1. ordered Cd0.8Hg0.2Se0.2Te0.8 (I-4, tetragonal), +2.4% uniaxial strain along [110]: Stillinger-Weber (force field) lowest optical phonon at the zone centre (negative if imaginary) 65.68 cm⁻¹
2. ilmenite nickel(II) titanate, -1% uniaxial strain along [0001]: B3LYP (remark: not the ground state) lowest optical phonon at the zone centre (negative if imaginary) 185.5 cm⁻¹
3. HfPdGe (F-43m): PET-OMat-S (machine-learned potential) lowest optical phonon at the zone centre (negative if imaginary) 159.3 cm⁻¹, mean lattice thermal conductivity at 300 K 14.27 W/(m K), mean lattice thermal conductivity at 300 K with a single isotope of each element 14.66 W/(m K)
4. IrAsTe (Pmn21, orthorhombic), +2% biaxial strain in the (100) plane: SevenNet-0 (machine-learned potential) lowest optical phonon at the zone centre (negative if imaginary) 53.10 cm⁻¹
5. Ca2Co4B4ON (Cmmm, orthorhombic), +1.2% uniaxial strain along [100]: r2SCAN lowest optical phonon at the zone centre (negative if imaginary) 171.6 cm⁻¹
6. LiSrSb (P4/nmm): PET-MAD-S 1.6 (machine-learned potential) lowest optical phonon at the zone centre (negative if imaginary) 81.17 cm⁻¹
7. Cd2Zn5STe6 (R3m): PBEsol lowest optical phonon at the zone centre (negative if imaginary) 19.48 cm⁻¹, mean lattice thermal conductivity at 300 K 1.810 W/(m K), lattice thermal conductivity across the c axis at 300 K 1.861 W/(m K), mean lattice thermal conductivity at 300 K with a single isotope of each element 1.829 W/(m K)
8. Ga5AlAs4Sb2 (Pmm2, orthorhombic): HSE06 lowest optical phonon at the zone centre (negative if imaginary) 51.16 cm⁻¹